First-principles data

Within PBEsol on HSE06 geometries, Sb on N's site in β-Si3N4 in P63/m (charge +1, spin 1/2, on the N site with 3 Si at a mean 1.74 Å, about Cs symmetry, nucleus: N with 3 Si at 1.68 to 1.73 Å, 3.57 Å from the atom with the most spin) (remark: this charge is never the stable one) is found to have an a_iso(¹⁴N) of 8.07 MHz, a nitrogen-14 anisotropic hyperfine parameter (A∥ − a)/2 of 1.01 MHz, an e²Qq/h (¹⁴N) of -1.95 MHz and a spin-up minus spin-down electron count in the atom's Voronoi cell of 0.026 electrons. Within DD-PBE0 on HSE06 geometries, the N_O defect in cubic magnesium oxide MgO in #225 (charge +2, spin 1/2, about C2v symmetry, nucleus: N with 1 O at 1.46 Å and 4 Mg at 1.98 to 2.33 Å, part of the defect and with the most spin) (remark: this charge is never the stable one) is found to have an a_iso(¹⁴N) of 25.6 MHz, a nitrogen-14 anisotropic hyperfine parameter (A∥ − a)/2 of 38.9 MHz, an e²Qq/h (¹⁴N) of -8.98 MHz and a spin-up minus spin-down electron count in the atom's Voronoi cell of 0.746 electrons. The V_B-V_N associate in c-BN (charge -1, spin 1/2, about Cs symmetry, nucleus: N with 3 B at 1.51 to 1.52 Å, with the most spin) was studied in r2SCAN on HSE06 geometries (remark: in a test radical the isotropic part was over 25% off the all-electron value), where its a_iso(¹⁴N) equals 66.4 MHz and its nitrogen-14 anisotropic hyperfine parameter (A∥ − a)/2 equals 31.0 MHz. The Mn_Ga defect in wurtzite GaN in #186 (charge 0, spin 2, about C3v symmetry, nucleus: N with 3 Ga at 1.92 to 1.96 Å and 1 Mn at 2.00 Å, 2.0 Å from the atom with the most spin, mean of 3 alike) was studied in DD-PBE0 on HSE06 geometries, where its a_iso(¹⁴N) equals 2.72 MHz, its nitrogen-14 anisotropic hyperfine parameter (A∥ − a)/2 equals -0.70 MHz, its e²Qq/h (¹⁴N) equals -1.16 MHz and its spin-up minus spin-down electron count in the atom's Voronoi cell equals 0.062 electrons. The Cᵢ-Nᵢ associate in diamond cubic Si (charge 0, spin 1/2, about Cs symmetry, nucleus: N with 3 Si at 1.72 to 1.77 Å, part of the defect, 2.56 Å from the atom with the most spin) was studied in r2SCAN on HSE06 geometries (remark: in a test radical the isotropic part was over 25% off the all-electron value), where its a_iso(¹⁴N) equals -1.03 MHz and its nitrogen-14 anisotropic hyperfine parameter (A∥ − a)/2 equals 0.20 MHz. Within PBEsol on HSE06 geometries, the Al_Si defect in orthorhombic N2 O1 Si2 in #36 (charge 0, spin 1/2, about C1 symmetry, nucleus: N with 2 Si at 1.76 Å and 1 Al at 1.93 Å, with the most spin) is found to have an a_iso(¹⁴N) of 10.7 MHz, a nitrogen-14 anisotropic hyperfine parameter (A∥ − a)/2 of 21.5 MHz, an e²Qq/h (¹⁴N) of 1.96 MHz and a spin-up minus spin-down electron count in the atom's Voronoi cell of 0.465 electrons. Within DD-PBE0 on HSE06 geometries, the Mg_Si-N_O associate in α-quartz SiO₂ (charge 0, spin 1/2, about C1 symmetry, nucleus: N with 1 O at 1.34 Å, 1 Si at 1.79 Å and 1 Mg at 2.10 Å, part of the defect and with the most spin) is found to have an a_iso(¹⁴N) of 41.6 MHz, a nitrogen-14 anisotropic hyperfine parameter (A∥ − a)/2 of 39.7 MHz, an e²Qq/h (¹⁴N) of -6.50 MHz and a spin-up minus spin-down electron count in the atom's Voronoi cell of 0.752 electrons. Within HSE06, F on O's site next to N on O's site in bixbyite In2O3 in Ia-3 (charge +1, spin 1/2, about C1 symmetry, nucleus: N with 4 In at 2.11 to 2.54 Å, part of the defect and with the most spin) is found to have an a_iso(¹⁴N) of 23.9 MHz, a nitrogen-14 anisotropic hyperfine parameter (A∥ − a)/2 of 37.2 MHz, an e²Qq/h (¹⁴N) of 5.30 MHz, a quadrupolar asymmetry parameter ηQ of 0.15, a spin-up minus spin-down electron count in the atom's Voronoi cell of 0.859 electrons and a site-projected net spin of s character (PAW sphere) of 0.019 electrons. The Hᵢ-Nᵢ associate in monoclinic HfO₂ (charge -1, spin 1/2, about C1 symmetry, nucleus: N with 1 H at 1.01 Å and 3 Hf at 2.21 to 2.32 Å, part of the defect and with the most spin) was studied in HSE06 (remark: this charge is never the stable one), where its a_iso(¹⁴N) equals 27.1 MHz, its nitrogen-14 anisotropic hyperfine parameter (A∥ − a)/2 equals 30.3 MHz, its spin-up minus spin-down electron count in the atom's Voronoi cell equals 0.554 electrons, its site-projected net spin of s character (PAW sphere) equals 0.017 electrons and its integrated p spin density inside the atomic PAW sphere equals 0.405 electrons. Within r2SCAN on HSE06 geometries, the N_Al defect in wurtzite AlN in #186 (charge -3, spin 1/2, about C1 symmetry, nucleus: N with 1 N at 1.34 Å and 2 Al at 1.79 to 1.97 Å, part of the defect and with the most spin) (remark: in a test radical the isotropic part was over 25% off the all-electron value) is found to have an a_iso(¹⁴N) of 34.2 MHz and a nitrogen-14 anisotropic hyperfine parameter (A∥ − a)/2 of 23.6 MHz. Within DD-PBE0 on HSE06 geometries, the N_O-V_O associate in rutile GeO₂ in #136 (charge +2, spin 1/2, about C2v symmetry, nucleus: N with 3 Ge at 1.86 to 2.11 Å, part of the defect and with the most spin) is found to have an a_iso(¹⁴N) of 36.6 MHz, a nitrogen-14 anisotropic hyperfine parameter (A∥ − a)/2 of 43.2 MHz, an e²Qq/h (¹⁴N) of 2.86 MHz and a spin-up minus spin-down electron count in the atom's Voronoi cell of 0.895 electrons. Within r2SCAN on HSE06 geometries, the C_O-N_O associate in corundum (Al₂O₃) (charge +2, spin 1/2, about C1 symmetry, nucleus: N with 1 C at 1.41 Å and 4 Al at 1.92 to 2.25 Å, part of the defect, 1.41 Å from the atom with the most spin) (remark: in a test radical the isotropic part was over 25% off the all-electron value) is found to have an a_iso(¹⁴N) of 5.85 MHz and a nitrogen-14 anisotropic hyperfine parameter (A∥ − a)/2 of 7.39 MHz.